DFT results

* gas-phase ion-pair formation e⁻ + TiF4(py) → TiF3(py)⁺ + F⁻ + e⁻, py: pyridine: ωB97M-V//ωB97X-D3(BJ) (remark: not checked against measurements) reaction threshold energy from thermochemistry at 0 K 8.61 eV
* gas-phase dissociative ionization e⁻ + TiCl(NMe2) → Ti(NMe2)⁺ + Cl + 2 e⁻: B2GP-PLYP-D3(BJ)//ωB97X-D3(BJ) (remark: not checked against measurements; an electronic state is unsure) reaction threshold energy from thermochemistry at 0 K 11.06 eV
* the gas-phase dissociative ionization e⁻ + RhCp(NCMe) → RhCp + MeCN⁺ + 2 e⁻, NCMe: acetonitrile: PBE0-D3(BJ)//ωB97X-D3(BJ) (remark: not checked against measurements) reaction threshold energy from thermochemistry at 0 K 12.95 eV
* gas-phase ion-pair formation e⁻ + SiH2Me → SiH2⁻ + CH3⁺ + e⁻: PBE0-D3(BJ)//ωB97X-D3(BJ) (remark: not checked against measurements) reaction threshold energy from thermochemistry at 0 K 11.68 eV
* gas-phase dissociative ionization e⁻ + chd → C6H7⁺ (SMILES [CH]1C=CC=CC1) + H + 2 e⁻, parent molecule: 1,3-cyclohexadiene: ωB97M-V//ωB97X-D3(BJ) reaction threshold energy from thermochemistry at 0 K 9.83 eV
* the gas-phase dissociative electron attachment e⁻ + In(SiCl3)Cl2 → In(SiCl3)Cl + Cl⁻: ωB97M-V//ωB97X-D3(BJ) (remark: not checked against measurements) reaction threshold energy from thermochemistry at 0 K 0.25 eV
* gas-phase electron-impact dissociative ionization Zn(SH) + e⁻ → Zn⁺ + SH + 2e⁻: CCSD(T)//ωB97X-D3(BJ) (remark: not checked against measurements) reaction threshold energy from thermochemistry at 0 K 10.59 eV
* Cl⁻ + ReOCl⁺ ion-pair channel of gas-phase ReOCl2 under electron impact: PBE0-D3(BJ)//ωB97X-D3(BJ) (remark: not checked against measurements) reaction threshold energy from thermochemistry at 0 K 9.71 eV